{"formula": "bare Cu(111) surface", "case": "reaction HfCp(NMe2)3 → C11H22HfN3* + H* (by C-H scission; HfCp(NMe2)3 = (cyclopentadienyl)tris(dimethylamido)hafnium) at a full inhibitor layer of diethyl sulfide (bound by Et2S → C4H9S* + ½ H2; 2.7 per nm²), in-plane cell area 1.48 nm²", "xc": "r2SCAN+rVV10", "remark": "an unconfirmed saddle", "net Bader charge of the reacting Cu atom at the TS [e]": 0.05, "net Bader charge of the reacting C atom at the TS [e]": 0.56, "net Bader charge of the reacting H atom at the TS [e]": -0.26}